At the r²SCAN level, an O atom (bonded to 1 In and 3 Zn; 2.71 Å from the defect) at an O vacancy holding two H (charge 0; as two H on metals; the missing O was bonded to 2 In, 1 Ga and 1 Zn; nearest metals Ga at 1.8 Å, In at 2.2 Å, In at 2.3 Å, Zn at 2.3 Å and In at 3.6 Å) in amorphous InGaZnO₄ quenched at 270 K/ps (remark: such values missed their lab check; a learned potential made the glass) shows an oxygen-17 quadrupolar coupling C_Q of 3.01 MHz and an asymmetry η_Q of the quadrupole coupling tensor of 0.23.